Simulation summary

formula	symmetry	functional	result
TiAg2In	F-43m	DFT-PBEsol	V/N 17.5 A^3/atom
InB2As2Sb	Imm2	PET-OMAD-S (machine-learned potential)	Voigt–Reuss–Hill shear modulus 47.88 GPa; Young's modulus (Voigt–Reuss–Hill average) 121.7 GPa; Poisson's ratio (Voigt–Reuss–Hill average) 0.271; vL (polycrystal) 5.020 km s⁻¹; polycrystalline shear wave velocity 2.813 km s⁻¹; Debye temperature from elastic wave velocities 351.4 K